Within HSE06+D3(BJ), a neutral S interstitial in BSF in Amm2 (24-atom cell) is found to have a calculated largest spacing between adjacent energy levels near the Fermi level of 3.071 eV and a calculated gap between the highest occupied and lowest unoccupied levels of 3.071 eV. orthorhombic BeZnTe2 in Pmc21 was studied in r2SCAN+rVV10, where its calculated minimum vertical band gap equals 2.304 eV. Within AM05, a Cl-on-O substitution (next to 4 Ca) in tetragonal Ca2Ru2O7 in I41/amd (1/28 substitution) is found to have a density of states N(E) averaged over approximately EF ± 0.4 eV of 0.545 states/eV per atom. The (001) face of monoclinic CoNi5 in P2/m (6.0 Å thick layer) was studied in PBEsol+SOC, where its workfunction equals 5.08 eV. Within HSE06, monoclinic Ag4TeSe2S3 in C2/m is found to have a density of states N(E) averaged over approximately EF ± 0.4 eV of 0.413 states/eV per atom. A Ge-on-Sb substitution in alpha-MgAgSb (1/8 substitution) was studied in r2SCAN, where its density of states N(E) averaged over approximately EF ± 0.4 eV equals 0.194 states/eV per atom. The (001) face of tetragonal HfTiCu in P4/nmm (10.6 Å thick layer) was studied in v2-sregTM, where its density of states N(E) averaged over approximately EF ± 0.2 eV equals 1.389 states/eV per atom. Within mTASK, cubic PbTe2 in Pa-3 is found to have a calculated largest spacing between adjacent energy levels near the Fermi level of 1.016 eV and a calculated gap between the highest occupied and lowest unoccupied levels of 1.016 eV.